{"compound": "Si vacancy near the interface of SiO2 on 4H-SiC(11-20)", "system": "6.8 Å into the 4H-SiC from interface 2, at a site bonded to 4 C, Fermi level at the VBM of 4H-SiC, against Si", "method": "HSE06 hybrid DFT", "remark": "one site in one model; the defect moves or rebonds away from this site; not checked against measurements", "formation energy (charge +2) [eV]": 4.03, "formation energy (charge +1) [eV]": 5.36, "formation energy (charge 0) [eV]": 7.38}
{"compound": "coherent Pb/ZrN(100) film-substrate system, with Pb strained to the bare substrate", "method": "GGA-PBEsol", "remark": "the same calculation in r2SCAN+rVV10 missed its lab check on wetting", "energy per atom to add monolayer 1 from the unstrained bulk metal (negative if it wets) [eV]": 0.07, "change in surface energy from the first monolayer, against the bulk metal [J/m²]": 0.10}
{"compound": "gas-phase dissociative electron attachment e⁻ + nPrOH → CH3CH2CH2O + H⁻", "system": "parent molecule: 1-propanol", "method": "CCSD(T)//ωB97X-D3(BJ)", "remark": "not checked against measurements", "thermochemical threshold energy at 0 K [eV]": 3.71}
{"compound": "NH2/NH-terminated β-Si3N4(0001) (6.0 NH2 nm⁻², 6.0 NH nm⁻²)", "system": "band of the wag of NH2 bonded to Hf and Si (one mode per cell) at the reacting site after the step N-H* + Hf(NEtMe)4 → N-Hf(NEtMe)3* + HNEtMe, computational cell 1.5 nm² in area", "method": "GGA-PBEsol", "remark": "not checked against measurements; the product may have lower forms", "infrared intensity (per cell, field normal to the surface) [km/mol]": 15}
{"compound": "the aqueous reaction Br2 + SiH2(SiH3)2 → SiH3Br + SiH2Br(SiH3)", "system": "undissociated molecules at 1 mol/L in pure water, no explicit solvent", "method": "LC-ωPBE-D3(BJ)/SMD//B3LYP-D4", "remark": "checked against only a few measurements", "Gibbs energy of reaction at 25 °C [kJ/mol]": -270.2}
{"compound": "gaseous CuH(acac)", "system": "name: (acetylacetonato)hydridocopper", "method": "B2GP-PLYP-D3(BJ)//ωB97X-D3(BJ)", "remark": "not checked against measurements; the double hybrid and the other functionals disagree", "vertical electron affinity [eV]": 2.16, "adiabatic electron affinity [eV]": 2.55, "anion vertical detachment energy [eV]": 3.23}
{"compound": "gas-phase dissociation MePO3H2 → PO(OH)2 + CH3", "system": "parent molecule: methylphosphonic acid", "method": "B2GP-PLYP-D3(BJ)//ωB97X-D3(BJ)", "remark": "not checked against measurements", "bond dissociation energy at 0 K [eV]": 3.88}
{"compound": "the gas-phase dissociation ZnHCl⁻ → ZnCl⁻ + H", "method": "ωB97M-V//ωB97X-D3(BJ)", "remark": "not checked against measurements", "dissociation energy at 0 K [eV]": 1.52}
{"compound": "wurtzite ZnO doped with 50% Mg on the cation sites", "system": "film orientation (0001), -2% biaxial strain, single quasi-random Zn24Mg24O48 supercell, mono-domain", "method": "GGA-PBEsol", "remark": "not checked against measurements", "piezoelectric constant e33 [C/m²]": 1.16, "piezoelectric constant e31 [C/m²]": -0.72, "piezoelectric constant e15 [C/m²]": -0.55, "piezoelectric constant e31,f of a clamped film [C/m²]": -1.26}
{"compound": "W at the Σ3(110) twist GB in bcc Mo", "system": "on Mo sites, solute coverage 4.75 atoms/nm²", "method": "r²SCAN + Landauer transport", "remark": "this method missed its lab check on pure metals' clean boundaries; the solute hardly binds there; the solute's site lies off the boundary plane; may not be converged", "specific resistance added to the clean boundary's [fΩ m²]": 0.015, "specific resistance [fΩ m²]": 0.775, "mean electron reflection probability [%]": 47.3, "Landauer conductance per area [×10¹⁵ S/m²]": 0.6100}
{"compound": "gaseous Mo(NtBu)2Me2", "system": "name: bis(tert-butylimido)dimethylmolybdenum", "method": "binary-encounter-Bethe (BEB) theory on Hartree-Fock orbitals with an ωB97M-V threshold", "remark": "not checked against measurements; Hartree-Fock's electronic state may differ from DFT's", "peak total electron-impact ionization cross section [Å²]": 35.2, "electron energy at the peak of the ionization cross section [eV]": 76}
{"compound": "crystalline VOF3", "system": "sheet structure in P21/c, primitive cell of 4 formula units", "method": "rev-vdW-DF2", "remark": "the volume may be wrong, to judge by measurements", "density [g/cm³]": 3.024, "lattice constant along the unique axis [Å]": 5.150, "lowest optical phonon wavenumber at Γ [cm-1]": 37}
{"compound": "amorphous In-Ga-Zn oxide (In:Ga:Zn = 4:2:3)", "system": "O atom (bonded to 3 In and 1 Zn; 2.77 Å from the defect) at interstitial H (charge -1; as H on metal; nearest metals In at 1.9 Å, In at 1.9 Å, Zn at 3.5 Å, Zn at 3.5 Å and In at 3.6 Å)", "method": "LAK on r²SCAN geometries", "remark": "such values missed their lab check; a learned potential made the glass; usually not the lowest form at this charge; includes a lasting rearrangement of the glass", "quadrupole coupling C_Q of ¹⁷O [MHz]": 3.89}
{"compound": "AlRu", "space_group": "Pm-3m", "system": "shear plane (123), shear direction [-1-11], remaining stresses zero", "method": "r2SCAN meta-GGA", "remark": "past the first instability in r2SCAN", "strain energy (at 21% shear strain) [meV/atom]": 166.3, "strain energy (at 24.5% shear strain) [meV/atom]": 217.8, "strain energy (at 26.2% shear strain) [meV/atom]": 243.3, "strain energy (at 28% shear strain) [meV/atom]": 266.9}
{"compound": "an isolated pair of neutral He and Lu atoms", "system": "lowest electronic state found, spin-unrestricted", "method": "scalar-relativistic r²SCAN", "net number of unpaired spins (0.25 Å apart)": 3, "net number of unpaired spins (0.3 Å apart)": 3, "net number of unpaired spins (0.35 Å apart)": 3, "net number of unpaired spins (0.4 Å apart)": 3, "net number of unpaired spins (0.45 Å apart)": 3, "net number of unpaired spins (0.5 Å apart)": 1}
{"compound": "Ga(NCO)⁺ + NCO + 2e⁻ channel in electron ionization of gas-phase Ga(NCO)2", "method": "r²SCAN-D4//ωB97X-D3(BJ)", "remark": "not checked against measurements", "thermochemical threshold energy at 0 K [eV]": 11.85}
{"compound": "amorphous Si4O5N2", "system": "one CO molecule, at one cell's lowest site, centred 3.12 Å from the nearest atom of the undisturbed glass, closest contact O to O 2.99 Å", "method": "PBE0-D3(BJ) on r²SCAN+rVV10 geometries", "remark": "not checked against measurements; a learned potential made the glass; for the intact gas, which may also react with the glass", "solution energy (from the free gas, negative if bound) [eV]": -0.33}
{"compound": "a-InGaZnO4", "system": "Zn atom (bonded to 4 O; 3.34 Å from the defect) at interstitial H (charge -1; as a hydroxyl; nearest metals Ga at 2.4 Å, Zn at 2.6 Å, In at 2.8 Å, Ga at 3.1 Å and Zn at 3.3 Å)", "method": "r2SCAN meta-GGA", "remark": "such values missed their lab check; a learned potential made the glass; metals trap two of the electrons, and in HSE06 such forms are almost never as stable as charge +1; includes a lasting rearrangement of the glass", "quadrupole coupling C_Q of ⁶⁷Zn [MHz]": -27.2, "field-gradient asymmetry η": 0.66}
{"compound": "the gas-phase reaction B(vinyl)Cl2 → BHCl2 + C2H2", "method": "ωB97M-V//PBE0-D3(BJ)", "remark": "not checked against measurements", "activation enthalpy at 298 K (one step) [kJ/mol]": 245.1, "Gibbs energy of activation at 298 K and 1 bar (one step) [kJ/mol]": 247, "Gibbs energy of activation at 500 K and 1 bar (one step) [kJ/mol]": 247, "Gibbs energy of activation at 700 K and 1 bar (one step) [kJ/mol]": 247}
{"compound": "TaN", "space_group": "P-6m2", "system": "unsupported nanowire of diameter 0.43 nm with its axis along [2-1-10], made, 4 atoms per unit cell, composition Ta2N2, T = 300 K, transport along the wire axis", "method": "PBEsol on rescaled r²SCAN geometries", "remark": "not checked against measurements", "ballistic conductance [G₀]": 1.67, "ballistic conductance per cross-sectional area [×10¹⁵ S/m²]": 0.888, "ratio to the bulk's ballistic conductance per area": 19.1, "ratio to the bulk's conductivity (at the same constant relaxation time)": 26.7, "share of the ballistic conductance in the better-conducting spin channel [%]": 90}
{"compound": "gas-phase dissociative ionization e⁻ + RhCp(CO)(py) → Rh(CO)(py) + Cp⁺ + 2 e⁻", "system": "py: pyridine", "method": "r²SCAN-D4//ωB97X-D3(BJ)", "remark": "not checked against measurements", "thermochemical threshold energy at 0 K [eV]": 11.27}
{"compound": "decomposition of SiH3CH3* to SiH2CH3* and H* on the Sc/Si-terminated (010) surface of ScSi indexed with c < a < b", "method": "harmonic transition-state theory on optB88-vdW//rev-vdW-DF2", "remark": "the same calculation in rev-vdW-DF2 missed its lab check on barriers", "log10 of the forward rate constant in s⁻¹ (200 °C)": 11.4, "log10 of the forward rate constant in s⁻¹ (300 °C)": 11.6, "log10 of the forward rate constant in s⁻¹ (400 °C)": 11.8, "log10 of the reaction probability per collision from the gas (300 °C)": 0.0}
{"compound": "single chromium adatom on suspended monolayer GaS without defects", "method": "rev-vdW-DF2 on r²SCAN+rVV10 geometries", "remark": "the same calculation in r2SCAN+rVV10 missed its lab check", "binding energy (at its deepest site, against the free atom, positive if bound) [eV]": 1.29, "energy relative to the free atom (at the transition state for passing through) [eV]": -0.16}
{"compound": "the gas-phase dissociative electron attachment e⁻ + Rh(SiH3)(CO)2 → Rh(SiH3)(CO)⁻ + CO", "method": "r²SCAN-D4//ωB97X-D3(BJ)", "remark": "not checked against measurements", "thermochemical threshold energy at 0 K [eV]": 0.44}
{"compound": "free-standing β-Ga2O3 (-201) slab (C2/m phase) with 6 cation layers", "system": "planes indexed in a 12.2 × 3.0 × 5.8 Å lattice, (2×1) surface mesh, loading of 1 NH3/45 Å² on each face", "method": "r²SCAN+rVV10", "remark": "not checked against measurements; sensitive to the arrangement of H", "mean bond length in cation layer 1 (counted from the face with the higher vacuum level) [Å]": 1.936, "mean bond length in cation layer 2 (counted from the face with the higher vacuum level) [Å]": 1.912, "mean bond length in cation layer 3 (counted from the face with the higher vacuum level) [Å]": 1.928, "mean bond length in cation layer 4 (counted from the face with the higher vacuum level) [Å]": 1.928, "mean bond length in cation layer 5 (counted from the face with the higher vacuum level) [Å]": 1.913, "mean bond length in cation layer 6 (counted from the face with the higher vacuum level) [Å]": 1.936}
{"compound": "gas-phase reaction MoH2Cp2 + Si(OH)(OSiH3)3 → MoHCp2(OH) + SiH(OSiH3)3", "system": "second reactant: a molecular model of a lone silanol; surface modeled: silica", "method": "transition-state theory with Eckart tunneling on r²SCAN-D4//ωB97X-D3(BJ)", "remark": "not checked against measurements", "log10 of the rate constant in cm³ molecule⁻¹ s⁻¹ (100 °C, high-pressure limit)": -42.5, "log10 of the rate constant in cm³ molecule⁻¹ s⁻¹ (200 °C, high-pressure limit)": -37.2, "log10 of the rate constant in cm³ molecule⁻¹ s⁻¹ (300 °C, high-pressure limit)": -33.7, "log10 of the rate constant in cm³ molecule⁻¹ s⁻¹ (400 °C, high-pressure limit)": -31.2}
{"compound": "Ta3AlC2", "space_group": "P63/mmc", "system": "r2SCAN structure", "method": "HSE06 + Boltzmann transport with a constant mean free path", "remark": "the same calculation in r2SCAN missed its lab check; this method found a gap on its coarse mesh, which may be false", "apparent carrier density from the size of the mean Hall coefficient at 295 K [×10²² cm⁻³]": 0.390, "Hall mobility at 295 K per nm of mean free path [cm²/(V s)]": 1.83}
{"compound": "B4C", "space_group": "Cm", "system": "P interstitial", "method": "r²SCAN with HSE06 band edges", "remark": "a lower state may be missing; the host's gap may be too narrow", "transition level above valence band (0/-1) [eV]": 2.08, "transition level below conduction band (0/-1) [eV]": 1.72}
{"compound": "A15 GaMo3", "system": "crystal structure from r2SCAN", "method": "r²SCAN + SOC + Boltzmann transport with a constant mean free path", "remark": "the same calculation in r2SCAN missed its lab check", "ordinary weak-field Hall coefficient at 295 K (negative if electron-like) [×10⁻¹⁰ m³/C]": -2.21}
{"compound": "methylated silica glass (SiCOH) with equal numbers of methyl groups and Si atoms (simulation cell Si22C22O33H66)", "system": "one Xe atom, most stable site in a single supercell, center 1.34 Å from the nearest unperturbed host atom, shortest guest–host distance d(Xe–H) = 3.19 Å", "method": "r²SCAN+rVV10", "remark": "not checked against measurements; the glass is a bond-switching model", "solution energy (from the free gas, negative if bound) [eV]": -0.18, "zero-point correction to the solution energy [eV]": 0.01}
{"compound": "Al–Gd co-doped polar o-phase HfO2 (Pca2_1) with Al on 3.12% and Gd on 3.12% of cation sites, compensated by vacancies on 1.56% of O sites", "system": "zero external stress, random alloy modelled by one Hf30AlGdO63 SQS", "method": "HSE06 hybrid DFT", "mean static permittivity (at fixed strain)": 21.2, "static permittivity along the long axis a (at fixed strain)": 18.1, "static permittivity along b (at fixed strain)": 22.8, "static permittivity along the polar axis c (at fixed strain)": 22.7}
{"compound": "gas-phase dissociation Ir(acac)(C2H4) → Ir(acac) + C2H4", "system": "acac: acetylacetonato", "method": "PBE0-D3(BJ)//ωB97X-D3(BJ)", "remark": "not checked against measurements", "bond dissociation energy at 0 K [eV]": 2.59}